When Cu4Ge2SeSTe4 (Cm) is calculated with r2SCAN+SOC (remark: doubtful: it includes the strain energy of another functional's geometry), the mixing energy relative to Cu2GeSeTe2 and Cu2GeSTe2 in the Imm2 structure is 1.254 meV/atom.